Q: What does RPBE//r2SCAN+rVV10 give for the reaction Hf* + F* + Ga(NMe2)3(g) → Hf(NMe2)* + GaF(NMe2)2(g) at a top Hf atom (originally bonded to 6 F; already out on the surface, 6.3 Å from its lattice site) on fluorinated (1̄11) facet of m-HfO₂ carrying 18.3 F per square nanometre (with surface reconstruction, 1.31 nm² surface cell) (remark: not checked against measurements; includes a rearrangement of the surface; the surface has many rebuilt forms, and lower ones may exist; the surface is metastable, as it has a lower form)?
A: The ΔE of ligand uptake is 0.89 eV.